Computed values

The Mo_In-Al_In complex in bixbyite indium oxide (space group Ia-3) (charge +1, spin 1, on the In site with 6 O at a mean 2.18 Å and the In site with 6 O at a mean 2.19 Å, about C1 symmetry, nucleus: In with 6 O at 2.13 to 2.28 Å, 3.31 Å from the atom with the most spin) was studied in r2SCAN on HSE06 geometries, where its ¹¹⁵In nuclear quadrupole coupling constant equals -125 MHz and its site spin magnetisation (Voronoi-cell integration) equals 0.008 electrons.